Formula  Space group  System  Method  Energy of formation [eV]
BaHfSbBi  R3m  neutral V(Sb) center, 28-atom supercell, referenced to the pure elements  DFT-PBE  2.80
NbZrHfN3  I4mm  neutral Nb(Hf) center, 30-atom supercell, referenced to the pure elements  DFT-r2SCAN  1.77
AlSc3YN5  R3m  neutral V(N) center (site 3 of 5), 30-atom supercell, referenced to the pure elements  SevenNet-l3i5 (machine-learned potential)  2.73
ordered Mg0.25Zn0.75O  P3m1  neutral Zn(i) center, 32-atom supercell, referenced to the pure elements  r2SCAN+D4  4.21